DFT results

## copper magnesium cobalt oxide CuMg2Co3O8 in #160
r2SCAN+U shifted to the HSE06 gap results
refractive index at long wavelengths: 2.95
electronic permittivity: 8.72
refractive index at 589 nm: 1.58
birefringence at long wavelengths: 0.404
birefringence at 589 nm: 0.518
onset of direct absorption at 1 per μm: 1.38 eV